GGA-PBEsol gives SrIrIn2 (Cmcm) a mean atomic volume of 23.5 A^3/atom.
DD-PBE0 gives tellurium tetrabromide (P-1) a calculated largest eigenvalue gap in the neighborhood of the Fermi level of 3.092 eV and a calculated energy gap between occupied and unoccupied states of 3.092 eV.
GGA-PBEsol predicts that the (001) surface of Au3Ag2In2 (P-1) (6.6 Å film) has a γ_surf of 0.93 J/m².
GGA-PBEsol predicts that the (11-20) facet of ordered HfAs0.5P0.5 (P63/mmc) (5.5 Å thick film) has a workfunction of 4.12 eV.
GGA-PBEsol gives the (100) facet of thallium gallium diselenide (I4/mcm) (4.0 Å thick film) a VBM depth below vacuum of 5.56 eV.
MACE-MPA-0 (machine-learned potential) predicts that Hf3TiNi2Si4 (Amm2) has an arithmetic mean of the Voigt and Reuss shear moduli of 84.15 GPa, a modulus of elasticity (Hill average) of 214.1 GPa, a maximum zone-centre vibrational frequency of the computational cell of 382.1 cm-1, a mixing energy relative to Ti2NiSi2 and Hf2NiSi2 in the P4/mbm structure of -0.556 meV per atom, a Poisson's ratio from the Hill-averaged bulk and shear moduli of 0.272 and a polycrystalline longitudinal sound velocity of 5.494 km s⁻¹.
PBE0 gives neutral H in an interstitial position in KAg3CdC6N6 (P312) (34-atom host supercell) a calculated energy gap between occupied and unoccupied states of 2.261 eV, a net μ_spin per cell of 1 μ_B and a largest atomic spin magnetic moment of 0.362 μ_B.
r2SCAN+rVV10 predicts that Mg5Sb (Cmmm) has a density of states within about 0.4 eV of the Fermi energy of 0.370 states/eV per atom.
PET-OMAD-S (machine-learned potential) predicts that Sc3SeTe2 (C2/m) has a mean atomic volume of 22.8 A^3/atom.
r²SCAN predicts that a neutral La vacancy defect (next to 3 As, 3 Ge and 8 La) in La10Ge3As3 (P31m) (48-atom host supercell) has a density of states within about 0.4 eV of the Fermi energy of 0.899 states/eV per atom.
GGA-PBEsol predicts that Fe2Pd8Au (C2/m) has a bulk modulus of 194 GPa.
GGA-PBEsol predicts that MgPt5Ag2 (I4/mmm) has an E_f of -0.26 eV/atom.
GGA-PBEsol predicts that the (001) facet of NbSeI (F-43m) (10.7 Å thick film) has an electron affinity (EA) of 4.45 eV.
SG4 predicts that Cd at the Ca position in calcium hexafluoroplatinate (R-3) (1/4 substitution) has a substitutional energy of 5.50 eV.
PET-OMat-S (machine-learned potential) predicts that LaPdBi2 (P4/nmm) (remark: without LO-TO splitting) has a highest phonon wavenumber at q = 0 (without LO–TO splitting) of 125 cm-1.
GGA-PBEsol predicts that the (11-20) facet of TaFeGe (P63mc) (6.1 Å thick film) (remark: doubtful) has a density of states within about 0.2 eV of the Fermi energy of 0.820 states/eV per atom, a degree of spin polarisation around EF of -13.03 % and a largest atomic spin magnetic moment of 1.949 μ_B.
BLYP gives P at the Te position (site 3 of 3) in Pb6SeTe5 (Pmmm) (1/10 substitution) a calculated largest eigenvalue gap in the neighborhood of the Fermi level of 0.670 eV and a calculated energy gap between occupied and unoccupied states of 0.000 eV.
r²SCAN predicts that Y5AgSe2S2 (C2/m) has a crystal density of 5.530 g cm⁻³, an average distance from each atom to its closest neighbor of 2.805 Å, a lattice parameter along the a axis of 13.56 Å, a lattice parameter b of 3.970 Å, a lattice parameter c of 9.991 Å and an angle β between the conventional lattice vectors a and c of 120.2 degrees.
rev-vdW-DF2 gives Zn substituting for In in Sc2InN3 (Pmmm) (1 in 4) (remark: doubtful: it includes the strain energy of another functional's geometry) a substitutional energy of 0.66 eV.
r²SCAN predicts that the (100) surface of Ag2CuInS4 (I-4) (8.4 Å film) has a density of states within about 0.2 eV of the Fermi energy of 0.424 states/eV per atom.
WC gives O at the N position (next to 4 B) in AlBN2 (C222) (biaxial ε∥ = +3% in (110) ({100} in cubic indices), 1/16 substitution) (remark: doubtful) a net μ_spin per cell of 0.010 μ_B and a largest atomic spin magnetic moment of 0.000 μ_B.
r2SCAN+SOC gives the (10-10) facet of Zn6S5Se (P31m) (11.4 Å thick film) a calculated energy band gap of 2.86 eV.
HISS gives the (110) facet of CuBO2 (I-42d) (15.2 Å thick film) an electron affinity (EA) of 2.45 eV.
r²SCAN gives Cd at the Mn position in Sr3MnN3 (Cmcm) (1/4 substitution) a substitutional energy of 2.72 eV.
r²SCAN gives the (100) facet of ordered Sc0.75In0.25N (I4/mmm) (4.5 Å thick film) an electron affinity (EA) of 2.39 eV.
r²SCAN predicts that Ni at the Sn position in A15 niobium-tin (1/8 substitution) has a lattice parameter along the a axis of 5.276 Å, a ⟨d⟩ from the doped site to its 12 NNs of 2.874 Å and a change in cell volume per atom of -1.579 %.
r²SCAN gives the neutral Ag self-interstitial in Mg5LaAg4 (P4/mmm) (40-atom host supercell) a maximum change in position of a host atom of 0.938 Å.
GGA-PBEsol predicts that the (001) facet of ZrCoGa2 (Cmcm) (9.5 Å thick film) has a γ_surf of 2.05 J/m².
LAK gives ordered Ru5Si0.5Ge0.5 (C2/m) a density of states within about 0.4 eV of the Fermi energy of 1.003 states/eV per atom.
r²SCAN predicts that LiAgCuPS4 (Aem2) has a mixing energy relative to Ag2CuPS4 and Li2CuPS4 in the Aem2 structure of 4.165 meV per atom.
rVV10 predicts that Bi at the Zr position (site 2 of 3) in Zr3S2Te4 (P3m1) (1/12 substitution) has a density of states within about 0.4 eV of the Fermi energy of 0.296 states/eV per atom.
SevenNet-l3i5 (machine-learned potential) predicts that PtPd3Ni4 (I4/mmm) has a mean atomic volume of 13.4 A^3/atom.